Crystal  Symmetry  System  Functional  Remark  γ$_{surf}$ [J/m2]
Sc2Ni2Si3  Cmcm  (131) surface, no spin  DFT-r2SCAN  -  1.83
BaAu3Sb  P4/nmm  (101) surface  DFT-r2SCAN  -  0.51
wurtzite CdTe  P63mc  (11-20) surface  DFT-r2SCAN  -  0.23
Ti$_{2}$PbO$_{6}$  C2/m, #12  (10$\bar{1}$)-oriented surface  DFT-r2SCAN  -  0.84
Th2B2C3  C2/m  (111) surface  DFT-r2SCAN  -  1.36
Au$_{4}$NaF$_{5}$  I4/m, #87  (100)-oriented surface  r2SCAN+rVV10  perhaps lowered by a distortion  0.32
NiMnSi$_{2}$  P2$_{1}$, #4  (10$\bar{1}$)-oriented surface  DFT-r2SCAN  -  1.65
cubic perovskite BaNbO3  Pm-3m  (100) surface  DFT-r2SCAN  -  1.27
Fe3Rh  P-6m2  (10-10) surface  DFT-r2SCAN  -  1.91
Cr$_{3}$CoMg$_{2}$S$_{8}$  R$\bar{3}$m, #166  (02$\bar{2}$1)-oriented surface  DFT-r2SCAN  may be polar  0.88
rock-salt cadmium selenide  -  (311)-oriented surface  DFT-r2SCAN  -  0.38
cadmium metagermanate ilmenite  -  (11$\bar{2}$3)-oriented surface  DFT-r2SCAN  -  0.94
MoCoP  Pnma  (210) surface  DFT-r2SCAN  -  2.04
HgAl$_{2}$O$_{7}$B$_{2}$  R32, #155  (0001)-oriented surface  DFT-r2SCAN  -  0.73
YCa$_{8}$  I4/mmm, #139  (001)-oriented surface  DFT-r2SCAN  -  0.53
Pd$_{2}$BiTe$_{3}$  P$\bar{3}$m1, #164  (10$\bar{1}$2)-oriented surface  r2SCAN+rVV10  -  0.56
Ta$_{2}$La$_{3}$N$_{6}$  I4/mmm, #139  (103)-oriented surface  DFT-r2SCAN  -  1.49
Li3Au2In3  R3m  (11-20) surface  r2SCAN+rVV10  -  0.81
Hf3Ni7  P-1  (10-1) surface, no spin  DFT-r2SCAN  -  2.40
Cd$_{4}$HgS$_{5}$  R3m, #160  (11$\bar{2}$6)-oriented surface  r2SCAN+rVV10  perhaps lowered by a distortion  0.70
Ru$_{2}$Mg$_{3}$  P4$_{1}$32, #213  (520)-oriented surface  DFT-r2SCAN  -  1.51
CaSiTeO$_{6}$  P312, #149  (11$\bar{2}$2)-oriented surface  DFT-r2SCAN  -  1.19
AlMnRu$_{2}$  Fm$\bar{3}$m, #225  (111)-oriented surface  DFT-r2SCAN  -  3.05
Rh$_{5}$Fe$_{2}$Ge  Pbam, #55  (010)-oriented surface  DFT-r2SCAN  -  2.17